DFT results

Formula, Symmetry, Theory, Remark, ΔEf [eV per atom]
BaPtPdAl2, Cmme, PBEsol, doubtful: it relaxed to a cell whose proportions differ from the given one's by over 8%, -0.80